First-principles data

[r2SCAN molecular dynamics] initially unterminated α-Al₂O₃(0001) carrying O-to-2 Cl replacements at 5.1 per nm², recoil ejection of AlCl from the surface, kick along the outward normal to the group fragment of 1 Al and 1 Cl as a whole with ligands that it shared with its neighbours, which has 2 Al-O, 2 Al-Cl and 1 Cl-Al bonds to the surface and whose Al lies 4.32 Å below the highest atom, 1.37 nm² cell at 0 K, one trajectory after a recoil of 9.972 eV, the departing fragment being the kicked atoms with any ligands that hung on them, less any that have broken away (remark: may be off, as the trajectory didn't conserve energy well): height gained by the departing fragment at t = 9.49 fs = 0.51 Å, height gained by the departing fragment at t = 21.61 fs = 1.06 Å, height gained by the departing fragment at t = 35.12 fs = 1.55 Å, height gained by the departing fragment at t = 53.47 fs = 2.04 Å, height gained by the departing fragment at t = 87.62 fs = 2.53 Å, height gained by the departing fragment at t = 124.42 fs = 3.00 Å
[r²SCAN] diffusion of the pair of substitutional As and a vacancy on Si sites along the Σ5 (310)[001] symmetric tilt grain boundary in fluorite NiSi2 (remark: not checked against measurements; a lower path may exist): E_m along [001] = 1.78 eV, E_m along [13̄0] = 2.04 eV, excess migration barrier over bulk for the easiest direction = 0.30 eV, migration barrier in the easiest direction minus the bulk's, plus the segregation energy = -0.17 eV
[G0W0@ωB97X-D3(BJ)//ωB97X-D3(BJ)] gaseous SiH3(OtBu), name: (tert-butoxy)silane: negative of the energy of occupied level 7 relative to vacuum, counted from the highest, degenerate levels grouped = 14.4 eV, negative of the energy of occupied level 8 relative to vacuum, counted from the highest, degenerate levels grouped = 15.7 eV, negative of the energy of occupied level 9 relative to vacuum, counted from the highest, degenerate levels grouped = 16.2 eV, negative of the energy of occupied level 10 relative to vacuum, counted from the highest, degenerate levels grouped = 17.4 eV, negative of the energy of occupied level 11 relative to vacuum, counted from the highest, degenerate levels grouped = 19.6 eV
[HSE06 on r2SCAN geometries] amorphous Ga-Zn mixed oxide with a molar Ga-to-Zn ratio of 1:1, O atom (bonded to 1 Ga and 3 Zn; 3.07 Å from the defect) at interstitial H (charge +1; as a hydroxyl; nearest metals Ga at 2.4 Å, Zn at 2.6 Å, Zn at 2.6 Å, Ga at 2.6 Å and Zn at 2.7 Å) (remark: such values missed their lab check; a learned potential made the glass): ¹⁷O QCC (C_Q) = 2.18 MHz
[PBEsol at r2SCAN's lattice] GaN, B-As pair (B(Ga)–As(N)), charge +1, Cs symmetry, local vibrational mode: the 3rd highest of 7, mostly of atoms other than the defect's B, in a phonon gap (remark: its lab check passed, but had no case like this): ν_harm = 497 cm⁻¹
[ωB97M-V/SMD//B3LYP-D4] second intermediate in the aqueous cleavage of the Ge-N bond of GeF3-NHGe(OH)3 (a cluster model of the oxidised surface of a nitride of Ge) by HF with H3O⁺, 3 further explicit waters, etchant at 1 mol/L, its parts already together, associative path; at this point: adduct: Wiberg bond index of the Ge–N bond to the leaving group = 0.49, IAO net charge q(Ge) of the central atom = 1.88 e, leaving N atom charge (IAO) = -0.88 e, Ge–O Wiberg index for the newly created bond = 0.71
[r²SCAN] IrAl [Pm3̄m], vacancy-mediated migration of W, on Ir's site, paired with a vacancy of Ir (remark: a structure wasn't relaxed in its final electronic state): QTAIM charge of W in the ground-state configuration = -2.08 e, magnetic moment of the tungsten atom in the minimum-energy configuration = 0 μB, defect-induced volume change upon relaxation, lowest-energy state = -2.6 Å^3, closest W-Al contact in the lowest-energy structure = 2.57 Å, closest W-Ir contact in the lowest-energy structure = 3.03 Å
[HSE] monoclinic HfO₂, Nb-C pair (Nb(Hf)–C(O)), charge -2, spin 1/2, on the O site with 4 Hf at a mean 2.20 Å, about C1 symmetry, nucleus: O with 3 Hf at 2.12 to 2.14 Å and 1 Nb at 2.36 Å, 2.36 Å from the atom with the most spin: isotropic hyperfine parameter a for ¹⁷O = -6.80 MHz, uniaxial hyperfine constant b of the oxygen-17 nucleus (A∥ = a + 2b) = -2.12 MHz, oxygen-17 quadrupole coupling constant (QCC) = -0.68 MHz, quadrupole asymmetry parameter = 0.65, net unpaired spin inside the atomic Voronoi polyhedron = 0.018 electrons, atomic s spin population ρ_s (PAW sphere) = 0.001 electrons
[RPBE//rev-vdW-DF2] fragmentation of adsorbed SiCl₄ into adsorbed SiCl₃ and one chlorine adatom on the Si-terminated (111) face of C54 TiSi₂ precovered with iodine at an areal density of 5.9 atoms/nm², 1.36 nm² cell (remark: the layer has a lower arrangement that the search missed; the barrier may be too high, as the path starts above the reactants' lowest state; the layer rearranges into a higher form than its reference, and a lower one may exist; DFT didn't follow the whole path; the reactant is unbound in this method, so this means little): forward activation barrier from the adsorbed reactant = 2.61 eV
[HSE06 on r2SCAN geometries] SiC [F-43m], interstitial F at the C core of the 30° Shockley partial, Burgers vector 1/6⟨112⟩, line along ⟨110⟩, glide plane (111), core structure: glide set, with its core atoms paired along the line, one defect per 12.3 Å of line (remark: not checked against measurements): lowest-formation-energy charge state in the dislocation core, E_F at midgap = -1 e, lowest-formation-energy charge state in the bulk crystal, E_F at midgap = 1 e, (+1/0) transition level above the bulk valence band maximum for the defect at the dislocation core = 0.84 eV, (0/-1) transition level above the bulk valence band maximum for the defect at the dislocation core = 0.90 eV, (+1/-1) transition level above the bulk valence band maximum for the defect in bulk material = 1.15 eV
[r²SCAN] wz-AlN:Mg,Hf with 16.7% Mg and 16.7% Hf as percentages of all cation sites, (0001) film at -2% biaxial strain, one quasi-random Al32Mg8Hf8N48 cell, lowest unconstrained path found for polarization reversal in 48 formula units (remark: not checked against measurements): ferroelectric switching barrier = 65.1 meV per formula unit
[r²SCAN] P21/c monoclinic phase of HfO₂ with Ba dopants on 3.12% of cation sites and W co-dopants on 3.12%, stress-free, one quasi-random Hf30BaWO64 cell (remark: not checked against measurements): min(a_pc, b_pc, c_pc) = 5.140 Å, median of the three pseudocubic lattice parameters = 5.203 Å, longest pseudocubic axis = 5.298 Å
[RPBE + harmonic transition-state theory on rescaled rev-vdW-DF2 geometries and vibrations] fluorine ingress at the (110) face of niobium, 1.6 F atoms/nm², from its most stable site on the surface to that up to 2.15 Å deep (remark: not checked against measurements): log₁₀(k/s⁻¹) at 200 °C = -30.5, log₁₀(k/s⁻¹) at 300 °C = -23.1, log₁₀(k/s⁻¹) at 400 °C = -17.8
[r²SCAN] Ta₄N₃ [I4/mmm], F bound to the N vacancy, the lowest of the inequivalent N sites, F next to 5 Ta and 4 N: F LVM energy (lowest of 3 modes, fixed host) = 35 meV, energy quantum of the second-highest of the three localised fluorine vibrations with the host held fixed = 35 meV, vibrational quantum hν of F in a rigid host (stiffest of three modes) = 63 meV
[ωB97M(2) with measured sublimation enthalpies and rev-vdW-DF2's formation energy of the solid] the reaction Ru(acac)3(g) + 4 Al(CH3CH(CH2)CH3)3(g) → RuAl(s) + 3 Al(CH3CH(CH2)CH3)2(acac)(g) + 6 CH3C(CH2)CH3(g) + 3 H2(g), acac: acetylacetonate (remark: the same calculation in ωB97M-V missed its lab check): 298 K reaction enthalpy = -4.44 eV
[rev-vdW-DF2] splitting of surface-bound HCOOH into surface-bound HCOO and H on the molybdenum (321) surface already carrying 2.4 cyclopentadienyl ligands per square nanometer, 1.67 nm² cell (remark: this method missed its lab check on clean surfaces' barriers; the layer has a lower arrangement that the search missed; the clean surface's cell may differ in width): transition-state energy relative to that on the clean surface, both referenced to the gas phase = -0.20 eV